Calculated properties

Q: What does r2SCAN+rVV10 give for the etch step (*O)3Si(OH) + COF2(g) → (*O)3SiF + COF(OH)(g) (COF2 replacing OH) on α-cristobalite SiO$_2$(101) with 4.9 single Si-OH groups per nm² (in-plane supercell area: 1.63 nm2)?
A: The Bader atomic charge of the reacting silicon atom in the transition-state structure is 3.37 e, the Bader atomic charge of the reacting oxygen atom in the transition-state structure is -1.30 e, the Bader atomic charge of the reacting carbon atom in the transition-state structure is 2.33 e and the Bader atomic charge of the reacting fluorine atom in the transition-state structure is -0.66 e.

Q: What does DD-RSH-CAM give for N on O's site in HfZrO4 in P-1 (an ordered alloy, on the 2i site with 1 Hf + 2 Zr + 1 O neighbours at a mean 2.20 Å) (remark: an unsure finite-size correction; this method missed its lab check)?
A: The transition level (5+/4+) above E$_v$ is 1.43 eV and the transition level (5+/4+) below E$_c$ is 5.08 eV.

Q: What does transition-state theory on ωB97M-V//r2SCAN+rVV10 give for the ligand transfer F* + Hhfac → hfac* + HF, which hands hfac to a top Hf atom (originally bonded to 6 F) on amorphous-state HfOF$_2$ (in-plane supercell area: 1.39 nm2) (remark: r2SCAN+rVV10 missed its lab check on barriers; a higher saddle may lie on the way; one site of one small amorphous model; the barrier may be largely the molecule's release from another site; the products lie above the transition state)?
A: The log10 of the kinetic constant in s⁻¹ for the adsorbed molecule passing over the barrier at 150 °C is -4.0, the log10 of the kinetic constant in s⁻¹ for the adsorbed molecule passing over the barrier at 250 °C is -0.9 and the log10 of the kinetic constant in s⁻¹ for the adsorbed molecule passing over the barrier at 350 °C is 1.2.

Q: What does r2SCAN ΔSCF on r2SCAN+rVV10 geometries give for a surface Rh atom (bonded to 9 Rh, and to 2 C of the adsorbate; 0.1 Å below the adsorbate-free surface's top heavy atom; one of 2 alike) beside intact adsorbed benzotriazole on clean Rh(111) (at a coverage of 1.01/nm²) (remark: its lab check passed, but had no case like this)?
A: The Fermi-referenced Rh 3d5/2 XPS binding energy calibrated to a single measured peak is 307.00 eV, the ΔE$_B$(Rh 3d5/2) relative to the substrate line is -0.22 eV, the initial-state component of the Rh 3d5/2 binding energy shift with respect to the substrate line is -0.46 eV and the final-state contribution to the Rh 3d5/2 core-level shift relative to the substrate peak is 0.24 eV.